DFT results

[PBEsol on r2SCAN+rVV10 geometries] a shorted capacitor of tetragonal (P4mm) BaTiO3 (001) on SrO-ended SrRuO3(001) and under Pt(001), 17 cation planes thick, ending in TiO2, cubic perovskite SrRuO3 and fcc Pt strained to fit the film, abrupt single-domain model, polarized away from the top interface, reached by spontaneous reversal from the opposite polarity (remark: the same calculation in HSE06 missed its lab check; sensitive to spin; a band edge is near the Fermi level in r2SCAN+rVV10, so carriers may spill into the film): Φ_n (P pointing away from the interface) = 0.27 eV, electron Schottky barrier height with polarization pointing toward the interface = 0.02 eV, p-type SBH (polarization away from the interface) = 1.55 eV, hole barrier height for polarization directed toward the interface = 1.80 eV
[r2SCAN+rVV10] bare CoSi2(111), ending in a Si-Co-Si trilayer, surface Si atom (bonded to 3 Co and 2 Si, and to I and Hf of the adsorbate; level with the adsorbate-free surface's top heavy atom; one of 2 alike) beside reacted HfI4 (split into HfI3 (on Co and Si) and I (on Co and Si)), coverage 0.91 per nm² (remark: other products may be lower): shortest Si-Co bond distance = 2.23 Å, d_max(Si–Co) = 2.27 Å, minimum Si–Si bond length = 2.55 Å, max. Si-Si bond distance = 2.56 Å, length of the Si-I bond to the adsorbed species = 2.74 Å, length of the Si-Hf bond to the adsorbed species = 2.76 Å
[optB86b-vdW on r2SCAN geometries] cubic PtAl2 (platinum dialuminide) [Fm-3m], Os solute, chemical-potential range limited by precipitation of the pure elements or by vacancies forming spontaneously, without other compounds as competing phases (remark: the same calculation in r2SCAN missed its lab check): Q (V_Al mechanism, equilibrium, Pt-rich, from the most stable site) = 2.56 eV, equilibrium activation energy for diffusion by the Al vacancy mechanism, relative to its most stable site (Al-rich limit) = 7.18 eV
[r2SCAN] cubic diamond (carbon), Cd_C, q = -2 (remark: such values missed their lab check; one k-point can split like atoms by about 0.3 eV): carbon 1s initial-state chemical shift in binding energy, referenced to the perfect lattice and averaged over the 3 atoms in the lower-valued of 2 distinct sets lying 1.9 Å from the centre of the defect = -4.23 eV, initial-state chemical shift of the carbon 1s binding energy, referenced to the perfect lattice, for the atom with the higher value of 2 distinct kinds lying 1.9 Å from the centre of the defect = -4.16 eV, initial-state E_B(defective) − E_B(pristine) for C 1s, averaged over 12 atoms 2.6 Å from the defect center = -1.64 eV
[DD-PBE0 on HSE06 geometries] monoclinic InGaZnO4 (IGZO) [P2/m], Re_Ga, Ga and Zn ordered in rows, charge +2, spin 1, about Cs symmetry, nucleus: Re with 5 O at 1.81 to 2.10 Å, part of the defect and with the most spin: integrated spin magnetization in the atom's Voronoi volume = 1.433 electrons
[optB88-vdW//rev-vdW-DF2] reaction Ni(CH2CHCH2)(Cp)* → Ni(Cp)* + CH2CHCH2* on Ni/Si-terminated NiSi(111) precovered with 1.7 CH2CHCH2 per nm², 1.16 nm² of surface per periodic cell (remark: the same calculation in rev-vdW-DF2 missed its lab check on clean surfaces' barriers; only an estimate, as no saddle converged; it binds differently on the clean surface): transition-state destabilization relative to the clean surface, both energies referenced to the gas (positive = less stable) = -0.05 eV
[harmonic transition-state theory on rev-vdW-DF2] reaction Ni(CH2CHCH2)(Cp)* → Ni(cyclo[CCHCHCHCH])(CH2CHCH2)* + H* on Si-terminated NiSi2(111) precovered with 7.8 Cl per nm², 1.15 nm² of surface per periodic cell (remark: this method missed its lab check on clean surfaces' barriers; the surface itself rearranges; the layer rearranges into a higher form than its reference, and a lower one may exist; a lower path may have been missed; may be too fast, as any rise to the separated fragments isn't counted): log₁₀ of the forward rate constant k_f (s⁻¹) at 200 °C = -10.4, log₁₀ of the forward rate constant k_f (s⁻¹) at 300 °C = -6.6, log₁₀ of the forward rate constant k_f (s⁻¹) at 400 °C = -3.9, log10 of the reactive sticking coefficient at 300 °C, neglecting site blocking by the layer = -18.2
[r2SCAN] trigonal Al3Ni2 [P-3m1], vacancy-mediated Cd diffusion, initial configuration Cd on Ni site plus V(Ni), ground-state pair has Cd shifted to the Al site: magnetic moment of Cd at the transition state = 0 Bohr magnetons, defect relaxation volume in the saddle-point configuration = 16.1 Å3, minimum Cd-Al distance at the transition state = 2.69 Å, minimum Cd-Ni distance at the transition state = 2.75 Å
[r2SCAN] amorphous oxide with a metal composition of In:Ga:Zn = 1:4:1, O atom (bonded to 3 Ga and 1 Zn; 3.47 Å from the defect) at interstitial H (charge -1; as a hydroxyl; nearest metals Ga at 2.4 Å, In at 2.4 Å, Ga at 2.5 Å, Zn at 2.6 Å and Ga at 2.7 Å) (remark: such values missed their lab check; a learned potential made the glass; metals trap two of the electrons, and in HSE06 such forms are almost never as stable as charge +1): NQCC C_Q for ¹⁷O = -1.12 MHz, η_Q = 0.61
[r2SCAN + T-matrix] cubic AlSb (aluminum antimonide) [F-43m], Ge_Al, -1 charge state, Ge relaxes to an interstitial-like position next to the vacated site (remark: not checked against measurements; the defect's scattering is probably a little low; a charged defect's resonance can depend on the cell's size): lowest resonance frequency of phonon scattering from scattering phase shifts, sharp and broad resonances alike = 1.5 THz
[r2SCAN] CaF2 [Fm-3m], interstitial H next to interstitial H, charge 0, D3d symmetry, local vibrational mode: the 2nd highest of 3, mainly a rattling of the whole H2 molecule, 2-fold degenerate: isotope shift of the harmonic frequency on replacing both H atoms of the defect with D = -197.1 1/cm, harmonic H/D frequency ratio with both H atoms of the defect replaced by D = 1.376
[r2SCAN] α-AlF3 [R-3c], Bi on Al's site: d_NN(Bi–F) at q = -2 = 2.18 Å, distance of the Bi atom from the lattice site, charge -2 = 0.83 Å
[r2SCAN] amorphous gallium-zinc oxide (1:2 Ga:Zn), O atom (bonded to 2 Ga and 1 Zn; 2.42 Å from the defect) at an O vacancy holding two H (charge +2; as one H on metal and a hydroxyl; the missing O was bonded to 1 Ga and 3 Zn; nearest metals Ga at 1.7 Å, Zn at 2.1 Å, Zn at 2.3 Å, Zn at 2.9 Å and Ga at 3.4 Å) (remark: not checked against measurements; a learned potential made the glass; without the cell's charged background, about 0.2 eV higher per unit of positive charge; with the core hole its sign may differ): O 1s XPS binding energy shift (initial-state approximation) referenced to the mean of all O sites in the defect-free film = 0.41 eV, initial-state ΔBE(O 1s) vs. the same atom without the defect = 0.43 eV
[rev-vdW-DF2] transition state for diffusion of Cl into the Al-terminated γ-TiAl(110) surface, indices of the four-atom cell, 1.5 Cl atoms/nm², between its most stable site on the surface and that up to 2.15 Å deep (remark: the saddle leads to a state with a displaced host atom): Cl height above the topmost atoms of the clean surface = -2.20 Å, r(Cl–nearest Ti) = 2.31 Å, r(Cl–nearest Al) = 2.40 Å, atoms-in-molecules (AIM) charge of chlorine = -1.30 e
[HSE06] theta-alumina [C2/m], Ga_Al–V_O pair, charge -1, spin 1/2, on the Al site with 4 O at a mean 1.77 Å and the O site with 3 Al at a mean 1.79 Å, about C1 symmetry, nucleus: Al with 3 O at 1.81 to 1.88 Å and 1 Ga at 2.42 Å, 2.99 Å from the atom with the most spin (remark: the isotropic part lacks core polarization): smallest-magnitude principal value of the ²⁷Al hyperfine tensor = -15.8 MHz, ²⁷Al principal hyperfine constant A_ii (middle in magnitude) = -18.0 MHz, principal ²⁷Al hyperfine coupling of largest magnitude = 35.3 MHz
[HSE06 on r2SCAN+rVV10 geometries] wurtzite AlN co-doped with Be (8.33% of cation sites) and Ge (8.33% of cation sites), no applied stress, one quasirandom Al40Be4Ge4N48 supercell, lowest-energy route found for polarity inversion of 48 f.u., path unconstrained (remark: not checked against measurements): ferroelectric switching barrier = 81.7 meV per formula unit
[r2SCAN ΔSCF] amorphous indium-gallium oxide (1:5 In:Ga), Ga atom (with a share of the trapped electrons; neighbours O at 1.88, 1.89 and 1.96 Å; nearest metal Ga at 2.41 Å; 2.7 Å from the defect) at interstitial H (charge -1; as a hydroxyl; nearest metals Ga at 2.3 Å, Ga at 2.5 Å, Ga at 2.6 Å, Ga at 2.7 Å and Ga at 2.7 Å) (remark: not checked against measurements; a learned potential made the glass; metals trap two of the electrons, and in HSE06 such forms are almost never as stable as charge +1; includes a lasting rearrangement of the glass; without the cell's charged background, about 0.2 eV higher per unit of positive charge): Ga 2p core-level shift (CLS) from the mean Ga binding energy in the pristine film = -0.74 eV
[HSE06] diamond cubic Si [Fd-3m], In on Si's site next to In on Si's site, net spin 0 μB at charge 0 and 1 μB at charge -1 (remark: such energies were too low in their lab check): vertical emission energy for radiative capture of an electron by the defect in charge state 0 = 0.14 eV, vertical photoionization energy for electron emission from charge state -1 = 0.51 eV, vertical emission energy for radiative capture of a hole by the defect in charge state -1 = 0.63 eV, optical ionization energy (vertical) for hole detrapping from charge 0 = 1.00 eV
[HISS] monoclinic gallium oxide, P_O, O site type: 3 × Ga at mean 1.91 Å, spin polarization 0 μB at q = +3 and 1 μB at q = +2, metastable minimum used for q = +3 (remark: it has rearranged away from the named sites; one charge is never the lowest (negative U); one vibration describes it poorly; from an extrapolated curve; such barriers missed their lab check, and real ones can be far lower): classical barrier for electron capture at charge state +3 (configuration-coordinate diagram) = 0.05 eV, Marcus barrier height for electron trapping at the defect with charge +3 = 0.04 eV
[RPBE on r2SCAN geometries] cubic NiAl (nickel monoaluminide) [Pm-3m], vacancy-mediated vanadium diffusion, substitutional on the Al site, paired with an Al vacancy, chemical potentials limited by the elemental phases or spontaneous vacancy formation, competing compounds neglected (remark: the same calculation in r2SCAN missed its lab check; diffusion in real samples may be far faster): diffusion activation energy at the equilibrium vacancy concentration under Ni-rich conditions = 2.72 eV, diffusion activation energy at the equilibrium vacancy concentration under Al-rich conditions = 3.76 eV
[dielectric-dependent r2SCAN hybrid on r2SCAN geometries] cubic ZnS (zinc sulfide) [F-43m], S-site O at a perfect (undissociated) screw dislocation, Burgers vector 1/2⟨110⟩, line along ⟨110⟩, core structure: shuffle set, in the middle of a six-membered ring, one defect per 15.2 Å of line (remark: the same calculation in r2SCAN missed its lab check in Si; the core shifts or is rebuilt, so it depends on the defects' spacing): defect–dislocation binding energy for q = 0, positive for attraction = 0.50 eV
[r2SCAN] Ca-doped antipolar orthorhombic Pbca ZrO2 with 6.25% Ca on the cation sites and 3.12% charge-compensating O vacancies on the O sites, Zr30Ca2O62 SQS supercell, one configuration, matched to the polar phase's (001) plane at 0% biaxial strain, own lowest-energy orientation (remark: not checked against measurements): pseudocubic lattice parameter, shortest axis = 5.101 Å, intermediate axis length of the pseudocubic unit cell = 5.135 Å, maximum pseudocubic lattice parameter = 5.239 Å
[harmonic transition-state theory on RPBE//rev-vdW-DF2] the reaction MoOF4* → MoOF3* + F* on Mo(110) precovered with 14.3 Al per nm², 1.12 nm² cell (remark: may be too fast, as any rise to the separated fragments isn't counted): log10 of the reaction probability per incident gas molecule at 300 °C = 0.0
[RPBE//rev-vdW-DF2] the reaction chd* → cyclo[CH2CHCHCHCHCH]* + H* on Ru(0001) precovered with 1.9 (MeCp) per nm², 1.59 nm² cell, chd: 1,3-cyclohexadiene (remark: the clean surface's cell may differ in width): transition-state destabilization relative to the clean surface, both energies referenced to the gas (positive = less stable) = 0.83 eV
[harmonic transition-state theory on r2SCAN+rVV10//rev-vdW-DF2] reaction RhCp(CO)2* → RhCp(CO)* + CO* on Rh(100) (remark: the same calculation in rev-vdW-DF2 missed its lab check on barriers; an adsorbate's ring lies on the surface, and has nearly left its metal): log₁₀ of the forward rate constant k_f (s⁻¹) at 200 °C = 11.5, log₁₀ of the forward rate constant k_f (s⁻¹) at 300 °C = 11.8, log₁₀ of the forward rate constant k_f (s⁻¹) at 400 °C = 11.9
[r2SCAN on HSE06 geometries] 4H-silicon carbide, B_Si–Mg_Si pair, 4H polytype, charge -1, spin 1, on the quasi-cubic site of Si and the quasi-cubic site of Si, about C1 symmetry, nucleus: C with 3 Si at 1.83 Å and 1 Mg at 2.09 Å, 3.6 Å from the atom with the most spin (remark: the ground state is unsure; in a test radical the isotropic part was over 25% off the all-electron value): ¹³C Fermi contact term a = 8.25 MHz, ¹³C anisotropic hyperfine parameter b (A∥ = a + 2b) = 5.41 MHz
[HSE06] rutile germanium dioxide [P4_2/mnm], As_Ge–H_i pair, charge +1, spin 1/2, about C1 symmetry, nucleus: O with 1 H at 0.99 Å, 2 Ge at 1.95 to 1.98 Å and 1 As at 2.21 Å, 2.21 Å from the atom with the most spin (remark: this charge is never the stable one): principal component of A(¹⁷O) with the smallest absolute value = -65.3 MHz, ¹⁷O principal hyperfine coupling constant (middle by magnitude) = -65.4 MHz, principal component of A(¹⁷O) with the largest absolute value = -111 MHz, core contribution to the ¹⁷O Fermi contact term = 11.7 MHz
[ωB97M-V/SMD//B3LYP-D4] the aqueous cleavage of the Si-O bond of SiF3-OSi(OH)3 (a cluster model of SiO2) by HF, 2 further explicit waters, etchant at 1 mol/L, an alternative to the lowest path found, associative path (remark: this method missed its lab check): Δ‡G at 25 °C (greatest increase from the reactants or any preceding local minimum) = 39.1 kJ/mol
[rev-vdW-DF2] the reaction SiH3N(CH3)2* → SiH2N(CH3)2* + H* on Si-terminated TaSi2(10-12) precovered with 3.9 N(CH3)2 per nm², 1.53 nm² cell (remark: this method missed its lab check on clean surfaces' barriers; the layer rearranges into a higher form than its reference, and a lower one may exist; any barrier to entering the layer is left out; no saddle, as the path falls straight to the products; the top lies below the separated reactants or products): barrier along the proposed path, relative to the gas-phase reactant = -0.40 eV
[PW6B95-D3(BJ)//ωB97X-D3(BJ)] the gas-phase addition MoOCl3 + SiH2Cl2 → Mo(SiH2ClO)Cl4 (remark: not checked against measurements): ΔH‡(298 K) relative to separated reactants on the doublet surface = 46.0 kJ/mol
[LAK with a full core hole on r2SCAN geometries] amorphous indium-zinc oxide (2:1 In:Zn), O atom (neighbours Zn at 1.91 Å (which has 4 O), In at 2.09 Å (6 O), In at 2.18 Å (6 O), In at 2.64 Å (5 O)), non-defective cell, melt-quench realization 6, spectrum broadened by 1 eV, photon energies calibrated using the experimental ZnO peak (remark: not checked against measurements; a learned potential made the glass): absolute height of the 1st of 3 peaks in the oxygen K-edge absorption spectrum = 1.00 Mb, oxygen K-edge photoabsorption cross section at peak 2 of 3 = 0.90 Mb, photoabsorption cross-section σ at the 3rd of 3 O K-edge peaks = 0.54 Mb
[r2SCAN] cubic AlOs [Pm-3m], vanadium replacing Os: QTAIM atomic charge q(V) = 0.77 e, μ(V) = 1.44 Bohr magnetons, defect relaxation volume = 2.0 Å3, minimum V-Al distance = 2.67 Å, minimum V-Os distance = 2.93 Å